Y substituting for Sr in Sr2PtNSb [P4/mmm] (1 in 12) was studied in r²SCAN+SOC, where its density of states within about 0.4 eV of the Fermi energy equals 0.304 states/eV per atom.
Within DFT-HSE06, beta-plumbous oxide [Pbcm, No. 57] is found to have a calculated band gap of 3.0 eV. When it is measured, the band gap is 2.7 eV (orthorhombic, indirect).
A neutral bismuth-on-hafnium antisite defect in BiTiHf [Pnma, No. 62] (calculated in a cell of 24 atoms) was studied in DFT-PBEsol, where its density of states within about 0.4 eV of the Fermi energy equals 0.826 states/eV per atom.
Within DFT-r2SCAN, Hf$_{6}$O [R$\bar{3}$, No. 148] is found to have a density of states within about 0.4 eV of the Fermi energy of 0.501 states/eV per atom.
In substituting for Al (site 1 of 2) in Ga3AlN3As [Cm] (1 in 4) was studied in DFT (LDA), where its density of states within about 0.4 eV of the Fermi energy equals 0.048 states/eV per atom.
The (100) surface of CdHg2Zn2Te5 [C2] (5.0 Å film) was studied in DFT-PBEsol, where its surface energy γ equals 0.3 J m-2.
A neutral H interstitial in YInSe3 [P3m1] (35-atom cell) was studied in HSE06+D3(BJ), where its calculated largest spacing between adjacent energy levels near the Fermi level equals 1.119 eV and its calculated energy of the lowest unoccupied state relative to the highest occupied state equals 0.000 eV.
Within DFT-r2SCAN, a (10$\bar{1}$0)-oriented surface of Ni$_{3}$Co$_{3}$W$_{2}$ [R32, No. 155] (9.7 Å thin film) is found to have a WF of 4.7 eV.
Within HSEsol, SnPt2Se6 [P-31m] is found to have a calculated lowest direct band-gap energy E$_{dir}$ of 1.352 eV and a hole conductivity effective mass (directional harmonic mean) of 0.696 m₀.
Within DFT-r2SCAN, the neutral nitrogen vacancy (site 1 of 3) in Zr$_{7}$C$_{2}$N$_{5}$ [C2/m, No. 12] (calculated in a cell of 42 atoms) is found to have a density of states within about 0.4 eV of the Fermi energy of 0.260 states/eV per atom.
The (001) surface of Cu3ZnAl2 [Imma] (12.5 Å film) was studied in r²SCAN+rVV10, where its calculated band gap equals 0.0 eV.
Within vdW-DF-C09, neutral hydrogen at an interstitial site in AlCr$_{3}$FeMgO$_{8}$ [R3m, No. 160] (28-site supercell, all Δμ = 0 relative to the elemental phases) (remark: not the ground state; doubtful: it includes the strain energy of another functional's geometry) is found to have a defect formation energy of 1.4 eV.